With r2SCAN meta-GGA, we obtain for NaAl(SeO4)2 (space group C2/m) a 44 component of the elastic stiffness tensor in Voigt notation of 37.3 GPa, a 55 component of the elastic stiffness tensor in Voigt notation of 22.2 GPa, a 66 component of the elastic stiffness tensor in Voigt notation of 49.4 GPa, a 15 component of the elastic stiffness tensor in Voigt notation of -11.7 GPa, a 25 component of the elastic stiffness tensor in Voigt notation of -8.5 GPa and a 35 component of the elastic stiffness tensor in Voigt notation of -5.7 GPa.
Calculations on rhombohedral Y$_{4}$ZnInAl$_{2}$ (space group R$\bar{3}$m) with r2SCAN meta-GGA yield a reflectivity for light of wavelength 450 nm of 58 %, a reflectivity for light of wavelength 550 nm of 58 %, a reflectivity for light of wavelength 633 nm of 60 % and a reflectivity for light of wavelength 650 nm of 60 %.
Calculations on CsNaTlSb (space group R3m) with HSE06 hybrid DFT yield a calculated E$_{g}$^dir of 1.37 eV, a calculated band gap with SOC of 0.75 eV and a calculated minimum vertical band gap in the presence of SOC of 0.95 eV.
With r2SCAN meta-GGA, we obtain for tetragonal SrGa$_{3}$Al (space group I4mm) a ΔE$_{f}$ of -0.43 eV per atom.